| crystal | symmetry | system | theory | remark | result |
|---|---|---|---|---|---|
| Ga7P4As3 | R3 | In dopant on a Ga site (site 1 of 3), 1 out of 14 | DFT-PBEsol | - | lattice constant a 10.40 Å; c 9.630 Å; mean distance between the dopant and its 4 nearest neighbours 2.548 Å; change in cell volume per atom 1.661 % |
| Pt2Si | P-62m | (10-10) surface, 5.6 Å film | DFT-PBEsol | - | surface energy per unit area 1.87 J/m^2 |
| HfSnSe2Te2 | P2/m | 2D slab, 2-layer slab | DFT-PBE | - | theoretical Eg 0.00 eV |
| Al4PAs2Sb | P-42m | - | DFT-PBE | - | theoretical Eg 0.63 eV |
| CaMg4Hf | P-6m2 | neutral Hf vacancy, 36-atom simulation cell | DFT-r2SCAN | - | DOS within ~0.4 eV of EF 0.829 states/eV per atom |
| ordered Ge0.5Si4.5C | P3m1 | - | DFT-PBEsol | - | DOS within ~0.4 eV of EF 0.120 states/eV per atom |
| GeSi2 | Cm | Ga substituting for Ge (site 1 of 3), 25% Ga | DFT-PBEsol | doubtful | mean distance between the dopant and its 4 nearest neighbours 2.402 Å |
| MnBi2P2I2 | R-3m | 2D slab, 2-layer slab | rev-vdW-DF2 | - | net magnetic moment μ 0.71 μB/atom |